We ran band alignment (HSE06, as a correction to r²SCAN+rVV10) on the (101) face of LiCuAl$_2$Se$_4$ (#82) (against: water) (remark: from the mean of two faces 0.5 eV apart; about 0.3 eV less on a face of like energy) and found that its lesser of the H₂ and O₂ evolution margins in neutral water at the lowest-energy facet with the HSE06 hybrid functional is 0.87 eV.